DFT results

monoclinic HfO2(-111) hydroxylated to 2.3 bridged and 2.3 terminal OH groups/nm², surface O atom (bonded to Hf, and to Si of the adsorbate; accepting an H bond from O; level with the adsorbate-free surface's top heavy atom) beside the adsorbed product of the step O-H* + SiCl4 → O-SiCl3* + HCl, surface concentration Γ = 0.76 nm⁻²
functional: r²SCAN+rVV10
remark: the product may have lower forms
bond length O-Hf: 2.05 Å
bond length O-Si (to the adsorbate): 1.63 Å
hydrogen-bond length from H to its acceptor (accepted from O): 1.90 Å